First-principles data

## Si2H6* on Si-terminated IrSi(011) (setting with b < a < c)
detailed balance with unit sticking on rev-vdW-DF2 results
remark: this method missed its lab check on binding energies; some starts fell apart, so it may be short-lived
log10 of the desorption rate constant in s⁻¹ (200 °C): 11.0
log10 of the desorption rate constant in s⁻¹ (300 °C): 11.7
log10 of the desorption rate constant in s⁻¹ (400 °C): 12.2

## BHCl2/W(110)
detailed balance with unit sticking on optB88-vdW//rev-vdW-DF2 results
remark: the same calculation in rev-vdW-DF2 missed its lab check on binding energies
log10 of the desorption rate constant in s⁻¹ (200 °C): -7.1
log10 of the desorption rate constant in s⁻¹ (300 °C): -2.8
log10 of the desorption rate constant in s⁻¹ (400 °C): 0.1